Simulation summary

According to transition-state theory on optB88-vdW//r2SCAN+rVV10, the reaction [C4H9S]* + MoF6 → F* + [C4H9S]MoF5* at a full inhibitor layer of butanethiol (bound by BuSH → C4H9S* + ½ H2; 5.6 per nm²) on bare (100) face of TiN (1.78 nm² surface unit cell, gas-phase pressure of 10 Pa) (remark: not checked against measurements; from a constrained structure, not a true saddle; in the adsorbed product the ligand only bridges to the surface; other bonds change too; the reference layer relaxed to a lower form; the top may be a constrained point on the way into the layer; with estimated vibrations) has a lg(k_rev/s⁻¹), T = 400 °C of -0.5. According to r2SCAN+rVV10, an antipolar o-Hf0.5Zr0.5O2 (201) film (Pbca, freestanding, 3 cation layers thick) (orientation given in the axes of a 10.0 × 5.2 × 5.1 Å cell, Hf planes alternating with Zr planes, both faces clean) (remark: not checked against measurements; the film left that phase as it relaxed, and what it became depends on the search) has an effective coordination number in cation layer 1, counted from the surface with the higher vacuum level of 4.9, an effective coordination number in cation layer 2, counted from the surface with the higher vacuum level of 6.3 and an effective coordination number in cation layer 3, counted from the surface with the higher vacuum level of 4.9.